Simulation summary

DFT-r2SCAN run on PtAu5 in C2/m, (11-2) surface finished: work function = 5.30 eV
DFT-r2SCAN run on GaRhTa(10-13) surface in P6_3/mmc finished: work function = 4.40 eV